* Cr4CP3 (C2, #5): PBEsol+DMFT maximum long-time d-shell magnetic moment in the paramagnetic phase 0.347 μB, highest instantaneous on-site magnetic moment of the d electrons 1.959 μB, QP mass enhancement 1.325
* Fe2Ir(100) surface (C2/m, #12), slab thickness = 12.5 Å: HISS net magnetic moment μ 2.5 μB per atom
* AgAlTe2 (I-42d): HSE06 calculated maximum bandgap in the neighbourhood of the Fermi energy 2.068 eV, calculated highest occupied to lowest unoccupied eigenvalue gap 2.068 eV [measured: band gap = 2.27 eV (chalcopyrite, 300 K)]
* IrPdZnSn (I-4m2, #119), neutral Ir vacancy defect, cell size N_atoms = 32: r2SCAN mean outward displacement of first-shell atoms from the defect site -0.005 Å, maximum host-atom displacement 0.090 Å